Computed values

[r2SCAN] SnCN₂ in R3̄m, no. 166: ρ = 4.06 g cm⁻³, formation energy with respect to competing phases = 259 meV/atom, atomisation energy per atom = 4.86 eV/atom
[r2SCAN] LiNbS₂ in R3m, no. 160 (remark: without LO-TO splitting): highest phonon wavenumber at q = 0 (without LO–TO splitting) = 401 cm-1
[LDA] α-titanium nitride bromide in Pmmn, no. 59: magnetic moment per atom = 0.00 μ_B/atom
[r²SCAN+rVV10] ScInSi₂Te₆ in R3, no. 146: formation energy per atom = -0.54 eV/atom
[r²SCAN+rVV10] KNa2VO4 in I-42m, no spin: ρ = 2.84 g cm⁻³, atomisation energy per atom = 4.83 eV/atom
[r²SCAN+rVV10, an upper bound] PbGe₅Te₆ in P3m1, no. 156: stabilisation energy of the polar phase relative to the non-polar reference = 16.3 meV/atom
[r2SCAN] potassium tetrafluoroaluminate in R3̄m, no. 166, spin polarisation off: formation energy per atom = -3.55 eV/atom
[r2SCAN] La2Ni2I in P-6m2: formation energy per atom = -0.78 eV/atom